Calculated properties

Formula; Symmetry; Case; Theory; Remark; Result
Be2Cd3SSe4; I-4m2; -3% biaxial strain in the (001) plane; OFR2; doubtful; hole effective mass m_h* harmonically averaged over directions 0.303 m_0
MgHg2S3; No. 9; -; PBEsol; -; "hole effective mass m_h* harmonically averaged over directions 0.249 m_0; modulus of rigidity (Hill average) 16.36 GPa; E_Hill 44.92 GPa; ν_VRH 0.373; polycrystalline longitudinal sound velocity 3.699 km/s"
Sr2GeS3; No. 15; -; PBEsol; -; "hole effective mass m_h* harmonically averaged over directions 1.043 m_0; maximum zone-centre vibrational frequency of the computational cell 249.8 cm-1"
Pb4H6Cl10Si4; P-1; at 4.5 GPa; r2SCAN+D3(BJ); -; hole effective mass m_h* harmonically averaged over directions 0.544 m_0
PbGeSi4N8; Pm; -; r2SCAN; doubtful; hole effective mass m_h* harmonically averaged over directions 1.774 m_0
Ca2Cu2ZnO2S2; No. 139; (100) biaxial strain, ε_∥ = +3%, ε_⊥ = 0; PBEsol; -; "hole effective mass m_h* harmonically averaged over directions 0.706 m_0; E_strain 14.96 meV atom⁻¹; mean in-plane stress σ_∥ (positive = tensile) 5.417 GPa"
Pb2ZnS2Se; No. 36; (001) biaxial strain, ε = -0.5%; WC; -; hole effective mass m_h* harmonically averaged over directions 0.742 m_0
K2AgAuTe2; No. 12; -; EV93; -; hole effective mass m_h* harmonically averaged over directions 0.778 m_0
CdSnO3; R32; -; PBEsol; doubtful; hole effective mass m_h* harmonically averaged over directions 1.611 m_0
cubic BaTiO3; No. 221; at 4 GPa; r2SCAN; doubtful; hole effective mass m_h* harmonically averaged over directions 1.172 m_0
beta-Mg2V2O7; -; uniaxial [010] strain of +1%; r2SCAN; doubtful; hole effective mass m_h* harmonically averaged over directions 2.600 m_0
C4H3N3; No. 7; -; r2SCAN+D3(BJ)-ATM; doubtful; hole effective mass m_h* harmonically averaged over directions 5.913 m_0
C2H6Zn; P21/c; -; rVV10; doubtful; hole effective mass m_h* harmonically averaged over directions 2.077 m_0
Cd5Zn2S6Se; No. 160; -; PBEsol; -; hole effective mass m_h* harmonically averaged over directions 0.298 m_0
K3AsP2; C2/c; -0.8% uniaxial strain along [100]; LDA; doubtful; hole effective mass m_h* harmonically averaged over directions 2.248 m_0
zircon-type HfSiO4; -; uniaxial [110] strain of +1.5%; r2SCAN; -; "hole effective mass m_h* harmonically averaged over directions 2.355 m_0; E_strain 1.248 meV atom⁻¹; stress along the uniaxial loading direction (positive for tension) 2.650 GPa"
AlAsSiS; No. 156; (0001) biaxial strain, ε = -0.5%; r2SCAN+D3(BJ); -; "hole effective mass m_h* harmonically averaged over directions 0.505 m_0; median energy of optical transitions 5.203 eV; E_strain 0.586 meV atom⁻¹; mean in-plane stress σ_∥ (positive = tensile) -0.817 GPa"
scheelite-type BaWO4; -; applied [001]–[110] shear of +4.5%; mBEEF; doubtful; hole effective mass m_h* harmonically averaged over directions 3.401 m_0
Ga4CO4; No. 36; -; PBEsol; doubtful; hole effective mass m_h* harmonically averaged over directions 0.791 m_0
Sr4SSe3; P4/mmm; -; r2SCAN; -; hole effective mass m_h* harmonically averaged over directions 0.492 m_0
Tl5HF4; No. 12; lattice fixed to that of Cs5HF4; PBEsol; -; hole effective mass m_h* harmonically averaged over directions 0.822 m_0
monoclinic AlNbO4; -; -; PBEsol; -; hole effective mass m_h* harmonically averaged over directions 2.817 m_0
Ba3MgTa2O9; P-3m1; at 9 GPa; HLE17; doubtful; hole effective mass m_h* harmonically averaged over directions 1.473 m_0
C8H6N2O2Se4; No. 2; at 1.5 GPa; PBEsol+D3; -; hole effective mass m_h* harmonically averaged over directions 0.297 m_0